Computed values

HISS predicts that an O vacancy with 2 H added, near the interface between amorphous SiO2 and the amorphous InGaZnO4 beneath it (model 2) (5.7 Å into the amorphous SiO2 from interface 1) (remark: one site in one model; the passivant doesn't stay bonded at the defect; not checked against measurements) has an E_B (positive = exothermic binding) from 2 atomic H, same charge +2 on both sides of the reaction of 4.61 eV.